Simulation summary

* hydroxyl-covered (0001) face of alpha-Al2O3 bearing 15.3 bridged OH groups per square nanometre, surface O atom (bonded to 2 Al, and to Hf of the adsorbate; accepting an H bond from O; level with the adsorbate-free surface's top heavy atom) beside the adsorbed product of the step O-H* + Hf(NEtMe)4 → O-Hf(NEtMe)3* + HNEtMe, adsorption density 0.73 nm⁻²: r²SCAN+rVV10 (remark: the product may have lower forms) smallest bonded O–Al distance 1.79 Å, length of the longest oxygen–aluminum bond 1.88 Å, r(O_surf–Hf_ads) 2.08 Å, H···acceptor distance of the hydrogen bond accepted from O 2.15 Å
* alpha-quartz SiO2 (space group P3221), Sc on Si's site, charge +1, spin 1, about C1 symmetry, nucleus: O with 2 Si at 1.61 Å, 2.57 Å from the atom with the most spin: HSE06 (remark: a lower, rearranged state exists) smallest-magnitude principal value of the ¹⁷O hyperfine tensor -6.77 MHz, intermediate-magnitude principal value of the ¹⁷O hyperfine tensor -6.87 MHz, ¹⁷O principal hyperfine coupling constant (largest in magnitude) -14.2 MHz, core correction A_1c to the ¹⁷O Fermi-contact hyperfine coupling 1.72 MHz
* reaction of Ru(acac)3* with O* on Ru(0001) to give Ru(CH3C(O)CHC(CH2)O)(acac)2* and OH*, acac: acetylacetonate: r²SCAN+rVV10//rev-vdW-DF2 (remark: this method puts whole depositions too far uphill; an adsorbed state has a lower form, perhaps behind a barrier; close to its periodic image, so may depend on the cell's size) ΔE_r (each adsorbed species calculated separately) -1.53 eV
* silicon (space group No. 227), knocked-on silicon atom, struck atom bonded to 4 Si, 11.9 eV transferred, single event, 144 atoms per cell, 0 K, initial momentum along [-0.33 -0.95 -1], 49° off the direction to a bonded atom, Si lying 3.7 Å downrange at a lateral offset of 0.9 Å: r²SCAN molecular dynamics recoil atom kinetic energy after 3.75 fs 11.24 eV, recoil atom kinetic energy after 5.03 fs 10.79 eV, recoil atom kinetic energy after 7.68 fs 9.68 eV, recoil atom kinetic energy after 11.95 fs 8.08 eV, recoil atom kinetic energy after 16.59 fs 7.14 eV, recoil atom kinetic energy after 24.95 fs 5.60 eV